Computed values

According to transition-state theory on rev-vdW-DF2//r2SCAN+rVV10, the etch step (*O)3SiF + H(g) → (*O)2SiF• + *OH (H• breaking the Si-O back bond, from the O side) on fluorine-covered α-cristobalite SiO2(101) at 4.9 F atoms/nm² (1.63 nm² cell) (remark: r2SCAN+rVV10 missed its lab check on barriers; a lower path may exist; semilocal DFT tends to lower or remove radicals' barriers) has a log10 of the rate of crossing the barrier in s⁻¹ (from the gas at 1 Torr, per free site, 25 °C) of -18.9, a log10 of the rate of crossing the barrier in s⁻¹ (from the gas at 1 Torr, per free site, 250 °C) of -8.6 and a log10 of the rate of crossing the barrier in s⁻¹ (from the gas at 1 Torr, per free site, 600 °C) of -3.1.

At the transition-state theory on HSE06-D3(BJ)//r2SCAN+rVV10 level, the etch step (*Ge)2(*GeH)Ge(SH) + HBr(g) → (*Ge)2GeBr(SH) + *GeH2 (HBr breaking the Ge-Ge dimer bond) on Ge(100)-(2×1), with one SH and one H on each dimer, and every SH on the same side of the row (at a site where one Ge atom starts bonded to S at 2.26, Ge at 2.45, Ge at 2.46, Ge at 2.50 Å, 1.28 nm² cell) (remark: r2SCAN+rVV10 missed its lab check on barriers; a lower path may exist) shows a log10 of the rate of crossing the barrier in s⁻¹ (from the gas at 1 Torr, per free site, 25 °C) of -12.3, a log10 of the rate of crossing the barrier in s⁻¹ (from the gas at 1 Torr, per free site, 250 °C) of -5.8, a log10 of the rate of crossing the barrier in s⁻¹ (from the gas at 1 Torr, per free site, 600 °C) of -2.2, a log10 of the rate constant of crossing the barrier in s⁻¹ (from the adsorbed state, 25 °C) of -8.4, a log10 of the rate constant of crossing the barrier in s⁻¹ (from the adsorbed state, 250 °C) of 0.8 and a log10 of the rate constant of crossing the barrier in s⁻¹ (from the adsorbed state, 600 °C) of 5.7.